Calculated properties

Crystal	Symmetry	Functional	Remark	Result
monoclinic GaLa4Te3	P2/c	r2SCAN+rVV10	-	electrons per atom (filled shells, Ga 4p) 2.3; band centre from the Fermi level (filled shells, Ga 4p) -0.77 eV; electrons per atom (filled shells, Te 5s) 1.6; band centre from the Fermi level (filled shells, Te 5s) -11.94 eV; electrons per atom (filled shells, Te 5p) 4.4; band centre from the Fermi level (filled shells, Te 5p) -3.66 eV
monoclinic U2YCs3Te6	C2/m	r2SCAN+rVV10	-	energy of formation -1.40 eV per atom
tetragonal InCs4AsCl12	P4/mmm	r2SCAN+rVV10	-	band centre from the valence band top (filled shells, As 4s) -10.23 eV; electrons per atom (filled shells, As 4p) 2.5; electrons per atom (filled shells, Cl 3p) 5.5; band centre from the valence band top (filled shells, Cl 3p) -1.60 eV
tetragonal Ga4Zn3PtBa2	P-4m2	r²SCAN	-	interband ε2 (3 eV) 9.2; interband ε2 (5 eV) 6.1
tetragonal AgMg3Ba2Ge4	P-4m2	r²SCAN	-	mean Bader basin volume (Ba) 27.8 Å³; mean Bader basin volume (Mg) 7.5 Å³; mean Bader basin volume (Ag) 24.0 Å³; mean Bader basin volume (Ge) 35.4 Å³
Y3Ir2PtSn3	P-62m	r²SCAN	metallic, and in good metals electrons carry most of the heat	bulk over shear modulus 3.20; longitudinal sound speed 4.11 km/s; transverse sound speed 1.93 km/s; mean sound speed 2.17 km/s; Debye temperature 233 K; minimum lattice thermal conductivity 0.58 W/(m K)
rhombohedral LaRhB2O6	R-3	r²SCAN	-	mean Bader basin volume (La) 18.5 Å³; mean Bader basin volume (Rh) 11.8 Å³; mean Bader basin volume (B) 1.6 Å³; mean Bader basin volume (O) 13.3 Å³
KNa2CrO4	I222	r2SCAN+U	-	field gradient Vzz (O) -4.25 ×10²¹ V/m²; field gradient's asymmetry (O) 0.90; quadrupole coupling size (O) 2.63 MHz; highest NQR line (O) 0.706 MHz
tetragonal FeTa4Ge3	I4/mcm	r²SCAN	-	electrons per atom (filled shells, Ge 4p) 3.0; band centre from the Fermi level (filled shells, Ge 4p) -4.35 eV
orthorhombic InRh2La2	Immm	r²SCAN	-	electrons per atom (filled shells, La 5d) 2.1; band centre from the Fermi level (filled shells, La 5d) -2.17 eV; electrons per atom (filled shells, La 4f) 0.2; band centre from the Fermi level (filled shells, La 4f) -1.69 eV; electrons per atom (filled shells, Rh 4d) 8.4; band centre from the Fermi level (filled shells, Rh 4d) -2.18 eV
hexagonal AlZr4GeC2	P-6m2	r²SCAN	-	bulk modulus 141 GPa
hexagonal Ga3Co2Ca	P6/mmm	r²SCAN	metallic, and in good metals electrons carry most of the heat	bulk over shear modulus 1.67; longitudinal sound speed 5.30 km/s; transverse sound speed 3.06 km/s; mean sound speed 3.39 km/s; Debye temperature 401 K; minimum lattice thermal conductivity 1.0 W/(m K)
monoclinic Pt2Ba6N	P2_1/c	r²SCAN	-	mean Bader basin volume (Ba) 36.3 Å³; mean Bader basin volume (Pt) 46.4 Å³; mean Bader basin volume (N) 19.3 Å³
triclinic C13H3BBr6F2N2S	P-1	r2SCAN+rVV10	-	hole mass (at 22° from the normal to the ac plane) 2.2 m_e; hole mass (at 14° from [10−1]) 3.9 m_e; hole mass (at 18° from [101]) 48 m_e
monoclinic PuLiCl5	C2/c	r2SCAN+U	-	field gradient Vzz (Li) -0.015 ×10²¹ V/m²; field gradient's asymmetry (Li) 0.75; quadrupole coupling size (Li) 0.014 MHz; highest NQR line (Li) 0.008 MHz
monoclinic Sn2Ti8Sb	C2/m	r²SCAN	-	resistivity times mean free path along worst axis 76.4 ×10⁻¹⁶ Ω m²